Computed values

* Ba4Sn9Bi3 [P6_3/mmc]: r2SCAN average Bader volume per Ba atom 28.9 Å3, average Bader volume per Sn atom 33.7 Å3, average Bader volume per Bi atom 36.6 Å3
* RbKPuCl6 [P-31c]: r2SCAN+rVV10 distance to the convex hull 40 meV per atom, cohesive energy (E_coh) 3.72 eV/atom, density 3.11 g/cm³, SOC-corrected formation energy -2.250 eV/atom
* Na3U3SnS8 [R-3m]: HSE06 calculated minimum vertical gap between the valence and conduction bands 0.81 eV
* Cs2BaThS4 [P2/m]: r2SCAN with spin–orbit coupling spin-orbit-induced spin splitting in the valence band 0.00 meV, spin-splitting parameter α of the valence band 0.00 eV Å, conduction band spin-splitting energy 0.00 meV, spin-splitting parameter α of the conduction band 0.00 eV Å